DFT results

| Compound | Symmetry | Method | Remark | Energy relative to the ordered F-43m structure [meV atom⁻¹] |
|---|---|---|---|---|
| LiCuS | P-42m, no. 111 | PBE0 | doubtful: it includes the strain energy of another functional's geometry | 18.08 |